{"formula": "La2SiO5 (lanthanum oxyorthosilicate)", "sg": "C2/c", "xc": "DFT-r2SCAN", "magnetization M [μ_B/atom]": 0.0}
{"formula": "NbMn2C2", "sg": "P-3", "xc": "DFT-PBEsol", "G [GPa]": 59, "modulus of elasticity in tension [GPa]": 163}
{"formula": "Fe7Al", "sg": "Im-3m", "xc": "DFT-r2SCAN", "heat of formation [eV atom⁻¹]": -0.1}
{"formula": "CdMn2S3", "sg": "Cc", "xc": "DFT-r2SCAN", "mean atomic volume [Å^3/atom]": 23}
{"formula": "Fe2NiGa4", "sg": "I4/mmm", "case": "(110)-oriented surface", "xc": "DFT-r2SCAN", "surface formation energy [J m-2]": 1.4}
{"formula": "BiGaO3", "sg": "Pc", "xc": "DFT-r2SCAN", "heat of formation [eV atom⁻¹]": -1.7}
{"formula": "BeNiScO4", "sg": "Pnma", "xc": "r2SCAN+U", "remark": "the magnetic order is undecided", "magnetization M [μ_B/atom]": 0.1}
{"formula": "YAg3PdO4", "sg": "Pnma", "xc": "r2SCAN+rVV10", "magnetization M [μ_B/atom]": 0.0}